DFT results

SrCaAuSi3 [Fmmm] by r2SCAN => average Bader charge of Sr 1.37 e, average Bader charge of Ca 1.45 e, average Bader charge of Au -1.45 e, average Bader charge of Si -0.46 e
La5YBi6 [C2/m] by r2SCAN+rVV10 => average Bader charge of La 1.55 e, average Bader charge of Y 1.72 e, average Bader charge of Bi -1.58 e
orthorhombic BaSrMgBi$_2$ [Cmc2$_1$] by r2SCAN+rVV10 => average Bader charge of Ba 1.31 e, average Bader charge of Sr 1.35 e, average Bader charge of Mg 1.45 e, average Bader charge of Bi -2.05 e
tetragonal SrAu$_2$O$_4$ [I4$_1$/a] by r2SCAN => average Bader charge of Sr 1.66 e, average Bader charge of Au 1.14 e, average Bader charge of O -0.99 e
orthorhombic Rh$_2$In [Pnma] by r2SCAN => average Bader charge of Rh -0.37 e, average Bader charge of In 0.74 e
trigonal Ra$_3$CdTa$_2$O$_9$ [P$\bar{3}$m1] by r2SCAN => average Bader charge of Ra 1.63 e, average Bader charge of Cd 1.34 e, average Bader charge of Ta 2.95 e, average Bader charge of O -1.35 e
triclinic Ag$_6$Zn$_3$Ga$_2$ [P$\bar{1}$] by r2SCAN => average Bader charge of Ag -0.15 e, average Bader charge of Zn 0.23 e, average Bader charge of Ga 0.11 e
monoclinic Ag$_2$BiAsTe$_4$ [P2/m] by r2SCAN+rVV10 => average Bader charge of Ag 0.20 e, average Bader charge of Bi 0.75 e, average Bader charge of As 0.20 e, average Bader charge of Te -0.34 e
BaSrAu10 [Pmmm] by r2SCAN => average Bader charge of Ba 1.41 e, average Bader charge of Sr 1.52 e, average Bader charge of Au -0.29 e
monoclinic K$_2$TiSi$_6$O$_{15}$ [Cc] by r2SCAN => average Bader charge of K 0.90 e, average Bader charge of Ti 2.46 e, average Bader charge of Si 3.34 e, average Bader charge of O -1.62 e
La3Rh2Ga2 [Pbcm] by r2SCAN => average Bader charge of La 1.27 e, average Bader charge of Rh -1.25 e, average Bader charge of Ga -0.65 e
orthorhombic ordered Ba$_{0.5}$Ca$_{0.5}$Ge$_2$ [Immm] by r2SCAN => average Bader charge of Ba 1.22 e, average Bader charge of Ca 1.42 e, average Bader charge of Ge -0.66 e
tetragonal Ca$_2$Pt$_3$AgSi$_4$ [P$\bar{4}$m2] by r2SCAN => average Bader charge of Ca 1.43 e, average Bader charge of Pt -1.82 e, average Bader charge of Ag -0.34 e, average Bader charge of Si 0.74 e
Cl$_{3}$CsKTl [P2$_{1}$/m, #11] by r2SCAN+rVV10 => average Bader charge of Cs 0.85 e, average Bader charge of K 0.86 e, average Bader charge of Tl 0.69 e, average Bader charge of Cl -0.80 e
monoclinic IrPdSb [P2$_1$/m] by r2SCAN => average Bader charge of Ir -0.57 e, average Bader charge of Pd -0.16 e, average Bader charge of Sb 0.74 e
tetragonal LaPdPtIn$_2$ [P4/nmm] by r2SCAN => average Bader charge of La 1.66 e, average Bader charge of Pd -0.83 e, average Bader charge of Pt -1.54 e, average Bader charge of In 0.35 e
monoclinic Ac$_2$PaPuN$_6$ [P2$_1$/c] by r2SCAN => average Bader charge of Ac 2.11 e, average Bader charge of Pa 2.52 e, average Bader charge of Pu 2.24 e, average Bader charge of N -1.50 e
orthorhombic TiPt$_4$In [Cmcm] by r2SCAN => average Bader charge of Ti 1.69 e, average Bader charge of Pt -0.65 e, average Bader charge of In 0.90 e
orthorhombic lanthanum nitride [Pmmn] by r2SCAN => average Bader charge of La 1.81 e, average Bader charge of N -1.81 e
monoclinic Tl$_2$MnIn$_2$Cl$_6$ [C2/m] by r2SCAN+U+rVV10 => average Bader charge of Tl 0.73 e, average Bader charge of Mn 1.46 e, average Bader charge of In 0.77 e, average Bader charge of Cl -0.74 e
NaCoF3 [Cmcm] by r2SCAN+U => average Bader charge of Na 0.91 e, average Bader charge of Co 1.53 e, average Bader charge of F -0.81 e
orthorhombic zinc silicon nitride [Pna2$_1$] by r2SCAN => average Bader charge of Zn 1.14 e, average Bader charge of Si 3.18 e, average Bader charge of N -2.16 e
C4H2N2NiO5S [P21] by r2SCAN+rVV10 => average Bader charge of Ni 1.36 e, average Bader charge of C 1.18 e, average Bader charge of O -1.24 e, average Bader charge of N -1.35 e, average Bader charge of H 0.64 e, average Bader charge of S 1.54 e
monoclinic Rb$_2$BaCd$_2$Se$_4$ [C2/m] by r2SCAN+rVV10 => average Bader charge of Rb 0.81 e, average Bader charge of Ba 1.41 e, average Bader charge of Cd 0.70 e, average Bader charge of Se -1.11 e